Simulation summary

monoclinic double perovskite Sr2InNbO6 by DFT (r2SCAN) => cohesive energy E_coh 5.85 eV/atom
CaO, r²SCAN-relaxed geometry by AFQMC => cohesive energy E_coh 5.53 eV/atom [experimental value: cohesive energy = 5.5045 eV per atom (cubic, 0 K)]
double perovskite Ba2ZnWO6 by DFT (r2SCAN) => cohesive energy E_coh 5.74 eV/atom
mohite (Cu2SnS3) by DFT (r2SCAN) => cohesive energy E_coh 3.74 eV/atom
IrS2 in Pnma, r²SCAN-relaxed geometry by RPA => cohesive energy E_coh 4.69 eV/atom [experimental value: cohesive energy = 4.77 eV per atom]
L12 FePt3 in Pm-3m by DFT (r2SCAN) => cohesive energy E_coh 5.71 eV/atom
cubic BaF2 in Fm-3m by DFT (r2SCAN) => cohesive energy E_coh 5.45 eV/atom [experimental value: cohesive energy = 366.7 kcal/mol]
NiNb2O6 in Pbcn by DFT (r2SCAN) => cohesive energy E_coh 6.37 eV/atom
ZrAu2 in I4/mmm, on the r2SCAN structure by RPA => cohesive energy E_coh 4.76 eV/atom
WCl4 in C2/m by DFT (r2SCAN) => cohesive energy E_coh 3.68 eV/atom [experimental value: cohesive energy = 3.76 eV per atom (heats of formation)]
NbSe3 in P2_1/m by r²SCAN+rVV10 => cohesive energy E_coh 4.52 eV/atom
BiSbTeSe2 in R3m by r²SCAN+rVV10 => cohesive energy E_coh 2.97 eV/atom
PbCu2O2 in C2/c by DFT (r2SCAN) => cohesive energy E_coh 4.03 eV/atom
AuCu3-type YPt3 by r²SCAN+rVV10 => cohesive energy E_coh 6.73 eV/atom
Ba2CoWO6 in Fm-3m by DFT (r2SCAN) => cohesive energy E_coh 6.00 eV/atom
CdI2-type GeI2 by DFT (r2SCAN) => cohesive energy E_coh 2.44 eV/atom [experimental value: cohesive energy = 2.31 eV per atom (heats of formation)]
CuMnO2 in C2/m by DFT (r2SCAN) => cohesive energy E_coh 4.72 eV/atom
CsCdInTe3 in C2/c by r²SCAN+rVV10 => cohesive energy E_coh 2.83 eV/atom
1T-CrTe2 in P-3m1 by DFT (r2SCAN) => cohesive energy E_coh 3.03 eV/atom
CsTi3Bi5 in P6/mmm by r²SCAN+rVV10 => cohesive energy E_coh 3.53 eV/atom
La2ZrS5 in Pnma by DFT (r2SCAN) => cohesive energy E_coh 5.84 eV/atom
In4Te3 in Pnnm by DFT (r2SCAN) => cohesive energy E_coh 2.74 eV/atom
EuCd2P2 in P-3m1 by DFT (r2SCAN) => cohesive energy E_coh 2.98 eV/atom
LuAu2 in I4/mmm by DFT (r2SCAN) => cohesive energy E_coh 4.61 eV/atom